Computed values

monoclinic Sr-Ir-Sn compound Sr2IrSn2 (C2/m)
functional: DFT-r2SCAN
resistivity times mean free path along worst axis: 56.5 ×10⁻¹⁶ Ω m²

rhombohedral BaMn3(CO3)4 (R32)
functional: r2SCAN+U
mean Bader charge (Ba): 1.67 e
mean Bader charge (Mn): 1.63 e
mean Bader charge (C): 2.36 e
mean Bader charge (O): -1.33 e

triclinic indium tin vanadium chloride (InSn2VCl8) (P-1)
functional: r2SCAN+U+rVV10
volume: 27 Å³/atom

BaIn3 (P63/mmc)
functional: DFT-r2SCAN
absorption of a small sphere in water (400 to 700 nm): 16 μm²/μm³
absorption of a small sphere in water (700 to 1350 nm): 4.7 μm²/μm³

Tl2Ra2Cu2HgO8 (I4mm)
functional: DFT-r2SCAN
nearest neighbours (Cu–O): 1.95 Å
nearest neighbours (Tl–O): 1.98 Å
nearest neighbours (Hg–O): 2.07 Å
nearest neighbours (Ra–O): 2.68 Å

triclinic C10H9FN2O4 (P-1)
functional: r2SCAN+rVV10
field gradient Vzz (F): 28.0 ×10²¹ V/m²
field gradient's asymmetry (F): 0.26

Sr2GeSb2 (P21/c)
functional: r2SCAN+rVV10
field gradient Vzz (Ge): 9.43 ×10²¹ V/m²
field gradient's asymmetry (Ge): 0.67
quadrupole coupling size (Ge): 44.7 MHz
highest NQR line (Ge): 7.17 MHz

rhombohedral sodium lead scandium oxide (NaPb2ScO6) (R3)
functional: DFT-r2SCAN
energy of formation: -1.8 eV/atom

K3Ni2AsO6 (C2/m)
functional: r2SCAN+U
energy of formation: -1.5 eV/atom

trigonal lanthanum magnesium platinum silicide (LaMgPt2Si2) (P-3m1)
functional: DFT-r2SCAN
states at the Fermi level: 0.44 per eV per atom

rhombohedral Cr2Te2Se (R-3m)
functional: r2SCAN+rVV10
energy of formation: -0.5 eV/atom

CrZn2Al (P4/mmm)
functional: DFT-r2SCAN
permittivity at 633 nm (ε1): 4.0
permittivity at 633 nm (ε2): 21